the reaction SiH3Cl* → SiH2Cl* + H* on Si-terminated CoSi2(111) precovered with 0.7 iPr-dad per nm², 1.49 nm² cell, iPr-dad: 1,4-diisopropyl-1,4-diazabutadiene by optB88-vdW//rev-vdW-DF2 (remark: the same calculation in rev-vdW-DF2 missed its lab check on clean surfaces' barriers; the saddle is mainly another motion than the bond's breaking; the clean surface's cell may differ in width; DFT didn't follow the whole path; the clean surface's value is doubtful) => change in apparent activation energy relative to the clean surface, both measured from the gas phase -0.10 eV
titanium tantalum nitride (TiTaN2) (I41/amd), one F atom captured by the Ti monovacancy, F adjacent to 6 N, 2 Ta, 1 Ti by r2SCAN (remark: the real crystal is probably full of vacancies, unlike this ideal one) => smallest ħω of the three localized F modes in a rigid host lattice 34 meV, energy quantum of the second-highest of the three localised fluorine vibrations with the host held fixed 58 meV, highest F vibrational frequency ħω in the rigid-lattice approximation 60 meV